First-principles data

When a neutral O vacancy defect (site 4 of 8) in ordered Mg0.5Cd0.125Zn0.375O (space group P1) (32-atom cell) is calculated with HSE, the calculated largest energy gap near the Fermi level is 2.644 eV and the calculated electronic gap between occupied and empty levels is 2.644 eV.

When ordered In1.5Al1.5BN4 (space group Cmm2) is calculated with r2SCAN+rVV10, the calculated largest energy gap near the Fermi level is 1.487 eV and the calculated electronic gap between occupied and empty levels is 1.487 eV.

We ran DD-PBE0 on a neutral S interstitial in SrLaAgS2Te (space group Cmcm) (36-atom cell) and found that its calculated largest energy gap near the Fermi level is 2.265 eV and its calculated electronic gap between occupied and empty levels is 2.265 eV.

When neutral antisite Sb on the P sublattice (site 1 of 2) in In6P2As3Sb (space group C2) (36-atom cell) is calculated with HISS, the calculated largest energy gap near the Fermi level is 0.845 eV and the calculated electronic gap between occupied and empty levels is 0.845 eV.